First-principles data

Within HSE, the Li_Ga-V_N associate in wurtzite gallium nitride (charge 0, spin 1/2, about Cs symmetry, nucleus: Ga with 4 N at 1.94 to 1.97 Å, 3.08 Å from the atom with the most spin, mean of 2 alike) (remark: this charge is never the stable one; rough, as it's sensitive to the k-mesh; the isotropic part lacks core polarization) is found to have an isotropic hyperfine parameter a(⁶⁹Ga) of 27.2 MHz and a dipolar hyperfine coupling T(⁶⁹Ga) (A∥ = A_iso + 2T) of 1.52 MHz. Within HSE06 ΔSCF on r2SCAN+rVV10 geometries, a C atom (bonded to 2 O and C, and to O of the surface) of intact adsorbed EtCOOH on clean monoclinic HfO2(-111) slab (at a coverage of 0.76/nm²) (remark: not checked against measurements; at best metastable, as a reacted form is lower; a bond of the surface opens) is found to have a C 1s core-level shift relative to C bonded to 2 O and C in gas-phase EtCOOH of -0.73 eV. a bilayer of H-MoSTe (S-Mo-Te from the bottom) in AbA BaB stacking (stacking written from the bottom layer up, anion sites capitalized) was studied in r2SCAN+rVV10 (remark: not checked against measurements; rough, as the gap is nearly or fully closed; a negative gap means that bands overlap), where its calculated band gap Eg equals -0.01 eV. A Ga atom (with a share of the trapped electrons; neighbours O at 1.90, 1.93, 2.12 and 2.31 Å; nearest metal Ga at 2.70 Å; 1.53 Å from the defect) at an O vacancy (charge 0; the missing O was bonded to 1 In and 2 Ga; nearest metals Ga at 1.5 Å, Ga at 1.6 Å, In at 2.3 Å, Zn at 2.9 Å and Zn at 2.9 Å) in a-InGaZnO (In:Ga:Zn = 1:2:1) was studied in LAK ΔSCF on r2SCAN geometries (remark: not checked against measurements; a learned potential made the glass), where its Ga 2p core-level binding energy shift relative to the Ga average in the defect-free film equals -0.29 eV. the reaction PH* → H* + P* on Cu(111) was studied in optB88-vdW//rev-vdW-DF2 (remark: the same calculation in rev-vdW-DF2 missed its lab check), where its activation barrier relative to the adsorbed reactant equals 0.45 eV. Within ωB97M-V//ωB97X-D3(BJ), the homogeneous gas-phase ligand exchange Sn(N(CH3)2)4 + SiH2Cl2 → Sn(N(CH3)2)3Cl + SiH2ClN(CH3)2 (remark: not checked against measurements; part of the path wasn't followed, so the barrier may be higher; a lower saddle may exist) is found to have a 298 K activation enthalpy for the singlet channel measured from the separated-reactant asymptote of -10.0 kJ mol⁻¹. An O atom (neighbours Ga at 1.89 Å (which has 4 O), Ga at 1.97 Å (4 O), In at 2.20 Å (5 O); 1.97 Å from the defect) at an O vacancy (charge +2; the missing O was bonded to 1 In and 2 Ga; nearest metals Ga at 2.0 Å, In at 2.0 Å, Ga at 3.0 Å, Ga at 3.1 Å and Ga at 3.5 Å) in a-InGaZnO (In:Ga:Zn = 2:3:1) (spectrum broadened by 1 eV, photon energies calibrated using the experimental ZnO peak) was studied in r2SCAN with half a core hole (remark: not checked against measurements; a learned potential made the glass), where its O K-edge XAS peak cross-section (1st of 4 peaks) equals 1.14 Mb, its maximum cross-section σ_max of O K-edge absorption peak 2 of 4 equals 0.90 Mb, its σ_abs at the 3rd of 4 O K-edge peaks equals 0.70 Mb and its σ_peak (O K-edge, peak 4 of 4) equals 0.55 Mb. a normal Hf-O bond in the near-interface region of HfO2 on GaAs(110) (1.8 Å into the amorphous HfO2 from interface 1, the upper (110) face of GaAs against HfO2, total charge 0, reaction: Hf-O + H2 → Hf-H + H-O) was studied in HISS + transition-state theory with a kT/h prefactor (remark: one path at one site in one model; the reactants have a lower arrangement; not checked against measurements), where its common logarithm of the forward rate coefficient in s⁻¹, with zero-point correction, at 125 °C equals -0.2 and its common logarithm of the forward rate coefficient in s⁻¹, with zero-point correction, at 400 °C equals 5.4. A C atom (in C3H9O4Si; bonded to 3 H and Si) of the adsorbed product of the step O-SiMe2(OMe)* + O3 → O-SiMe(OMe)(OOOMe)* (earlier: SiMe2(OMe)2 binds at O-H and loses OMe as MeOH) on α-cristobalite SiO2(101) with 4.9 single silanols per nm² (coverage 0.61 per nm²) was studied in HSE06 ΔSCF on r2SCAN+rVV10 geometries (remark: not checked against measurements; the product may have lower forms), where its core-level C 1s binding-energy shift (relative to C bonded to 3 H and Si in gaseous SiMe2(OMe)2) equals 0.41 eV. Within HSE06-D3(BJ), the band of the antisymmetric Mo-F stretch of F bonded to Mo (one mode per cell) at the reacting site after the step MoF6 → MoF5* + F* on clean α-Al2O3(0001) surface (computational cell 1.4 nm² in area) (remark: not checked against measurements; the product may have lower forms; less sure, as it couples to atoms that were held) is found to have an infrared intensity per cell for polarization perpendicular to the surface of 0.1 km/mol. a single Mg adatom on monolayer h-BN was studied in transition-state theory on PBEsol (remark: the same calculation in r2SCAN+rVV10 missed its lab check on barriers; a barrier under about 0.01 eV isn't resolved; the prefactor is assumed, and may be tenfold off; only a scale, as the barrier is under 3 kT), where its per-path rate constant for hopping in the lowest-barrier direction at 25 °C equals 6.2e+12 s⁻¹, its per-path rate constant for hopping in the lowest-barrier direction at 100 °C equals 7.8e+12 s⁻¹, its per-path rate constant for hopping in the lowest-barrier direction at 250 °C equals 1.1e+13 s⁻¹ and its per-path rate constant for hopping in the lowest-barrier direction at 400 °C equals 1.4e+13 s⁻¹. Within r2SCAN+rVV10 on r2SCAN geometries, Si-rich a-SiN:H (13% H) containing one added Cu atom (charge state q = +1, arithmetic mean over cells) (remark: not checked against measurements; the glass is a bond-switching model; a lower path may be missing) is found to have an energy barrier to migrate 10 Å from the most stable site of 1.56 eV.